Calculated properties

Task: estimate the r2SCAN meta-GGA result for SnCd$_{6}$S$_{3}$Se$_{4}$ in No. 8 (under biaxial strain of -2% in the (001) plane).
Answer: electronic DOS in a window of about ±0.4 eV centered on the Fermi energy 0.049 states/eV per atom, E$_{strain}$ 7.303 meV per atom and mean in-plane stress (negative in compression) -2.495 GPa

Q: What does DFT (PBEsol) give for Y2ScZn6Al6 in Fmmm (-2.4% uniaxial strain along [001])?
A: The electronic DOS in a window of about ±0.4 eV centered on the Fermi energy is 0.278 states/eV per atom, the E$_{strain}$ is 5.211 meV per atom and the uniaxial normal stress (compression negative) is -4.040 GPa.

Task: estimate the r2SCAN meta-GGA result for HfSnS2Te2 in Imma (-1.2% biaxial strain in the (001) plane).
Answer: electronic DOS in a window of about ±0.4 eV centered on the Fermi energy 0.263 states/eV per atom, E$_{strain}$ 1.513 meV per atom and mean in-plane stress (negative in compression) -0.682 GPa

Task: estimate the DFT (PBEsol) result for GeSi3C3Sn in P3m1 (-1% uniaxial strain along [0001]).
Answer: electronic DOS in a window of about ±0.4 eV centered on the Fermi energy 0.144 states/eV per atom, E$_{strain}$ 0.979 meV per atom and uniaxial normal stress (compression negative) -2.272 GPa